NaSrPt6B2 [P6/mmm] | r²SCAN | unsigned quadrupole coupling constant (QCC) of B: 0.133 MHz | highest B NQR frequency: 0.066 MHz
AgAuSe2 [C2/m], 197Au Mössbauer spectrum | r²SCAN | ΔE_Q(Au): 2.11 mm/s | V_zz(Au): 19.4 ×10²¹ V/m² | asymmetry parameter of the electric field gradient at Au: 0.41
Rb₄UPu₃S₈ [R3̄m, #166] | r²SCAN+rVV10 | energy of cohesion: 4.73 eV/atom | density: 5.73 g/cc
PdIn₄ [P4/mmm, #123] | r²SCAN | energy above the hull (EAH): 51 meV per atom
Ca₃C₃Cl₂ [Cmcm, #63] | r²SCAN shifted to the HSE06 gap | energy at which direct absorption first reaches 10 per micrometre: 2.93 eV
Ba₄SrTe₅ [R3̄m, #166], holes in the valence band | HSE06 with spin–orbit coupling | maximum power factor per unit relaxation time (PF/τ) for Seebeck magnitudes ≥ 100 μV/K at 600 K: 13 ×10¹⁰ W/(m K² s)
La₆CAs₂ [P2₁/c, #14] | r²SCAN+rVV10 | plasma frequency: 1.09 eV | root mean square (RMS) electron velocity on the Fermi surface: 1.60 ×10⁵ m/s | λ × ρ_0: 69.3 ×10⁻¹⁶ Ω m² | minimum unscreened plasma frequency: 0.92 eV | maximum Drude plasma frequency: 1.24 eV | ρλ product along the best axis: 54.9 ×10⁻¹⁶ Ω m²
LiLaGe₂ [Pnma, #62], holes in the valence band | HSE06 with spin–orbit coupling | absolute Seebeck coefficient S(T = 600 K) at doping level N = 1e+18 cm⁻³: 5 uV/K | absolute Seebeck coefficient S(T = 600 K) at doping level N = 1e+19 cm⁻³: 5 uV/K | absolute Seebeck coefficient S(T = 600 K) at doping level N = 1e+20 cm⁻³: 6 uV/K | absolute Seebeck coefficient S(T = 600 K) at doping level N = 1e+21 cm⁻³: 5 uV/K
LiMnCrF₆ [P3̄1c, #163] | r²SCAN with spin–orbit coupling | Mn orbital moment for magnetization along the c axis: 0.002 Bohr magnetons | μ_orb of Mn (spins ∥ [1 1̄ 0]): 0.002 Bohr magnetons
Gd(SO₄)Cl [P2₁/c, #14], calculated at 300 K | r²SCAN | κ_ph ∥ a: 1.1 W m⁻¹ K⁻¹ | κ_L along b: 1.4 W m⁻¹ K⁻¹
C14H10O4N2 [P-1] | r²SCAN+rVV10 shifted to the HSE06 gap | Abbe's number: 9.6
LaYAu [P4/nmm, #129] | r²SCAN | V_zz(Au): 13.6 ×10²¹ V/m² | asymmetry parameter of the electric field gradient at Au: 0.00 | unsigned quadrupole coupling constant (QCC) of Au: 180 MHz | highest Au NQR frequency: 89.9 MHz
AuAlTe2 [P42/m], 197Au Mössbauer spectrum | r²SCAN+rVV10 | ΔE_Q(Au): -5.10 mm/s | V_zz(Au): -47.9 ×10²¹ V/m² | asymmetry parameter of the electric field gradient at Au: 0.15
ScAgAu₂Zn₂ [P3̄m1, #164], 197Au Mössbauer parameters | r²SCAN | ΔE_Q(Au): 2.01 mm/s | V_zz(Au): 19.0 ×10²¹ V/m² | asymmetry parameter of the electric field gradient at Au: 0.00
ZnS [P3m1, #156], holes in the valence band | HSE06 with spin–orbit coupling | absolute Seebeck coefficient S(T = 600 K) at doping level N = 1e+18 cm⁻³: 659 uV/K | absolute Seebeck coefficient S(T = 600 K) at doping level N = 1e+19 cm⁻³: 462 uV/K | absolute Seebeck coefficient S(T = 600 K) at doping level N = 1e+20 cm⁻³: 271 uV/K
NbAuZnAl [Pmmm, #47], 197Au Mössbauer parameters | r²SCAN | ΔE_Q(Au): 3.15 mm/s | V_zz(Au): 29.6 ×10²¹ V/m² | asymmetry parameter of the electric field gradient at Au: 0.13
Mn₃Rh₃Pt₂ [Cmmm, #65] | r²SCAN with spin–orbit coupling | orbital moment μ_L of Pt for spins parallel to [0.92 1 0]: -0.008 Bohr magnetons | Pt orbital moment for magnetization along the c axis: 0.015 Bohr magnetons
Sc₄CoRh₃ [P4/mmm, #123] | r²SCAN with spin–orbit coupling | magnetic anisotropy energy density: -0.019 MJ/m³ | MAE: -0.016 meV per magnetic atom
RhPtGa [Pnma, #62] | r²SCAN | V_zz(Pt): 6.54 ×10²¹ V/m² | asymmetry parameter of the electric field gradient at Pt: 0.54
Fm-3m PbS(100) on P63/mmc CuAlO2(10-10) | r²SCAN+rVV10 with HSE06 band edges (remark: this method missed its lab check) | CBM of the film relative to the substrate: -1.15 eV
Hf₂ZrCo [P4/mmm, #123] | r²SCAN with spin–orbit coupling | magnetic anisotropy energy density: 1.31 MJ/m³ | MAE: 0.63 meV per magnetic atom
Y₅IrAu₂ [Pbam, #55], 193Ir Mössbauer parameters | r²SCAN | ΔE_Q(Ir): 7.32 mm/s | V_zz(Ir): 45.6 ×10²¹ V/m² | asymmetry parameter of the electric field gradient at Ir: 0.50
YIrGe [P-62m], 193Ir Mössbauer spectrum | r²SCAN | ΔE_Q(Ir): 1.81 mm/s | V_zz(Ir): 11.7 ×10²¹ V/m² | asymmetry parameter of the electric field gradient at Ir: 0.11
ScAl₃C₃ [P6₃/mmc, #194] | r²SCAN with spin–orbit coupling (remark: The undoped crystal's own electrons and holes change the coefficient by 10 μV/K or more up to 10¹⁹ per cm³ at 600 K and up to 10²⁰ at 900 K, and the second set's often at heavier doping and lower temperature too. Those values, of which some even have their sign reversed, hang on the gap, and on giving electrons and holes the same relaxation time. r2SCAN usually makes a gap too narrow. HSE06 gives these bands a gap of 0.74 eV) | undoped Seebeck coefficient at room temperature: -15 uV/K | undoped Seebeck coefficient at 900 K: -49 uV/K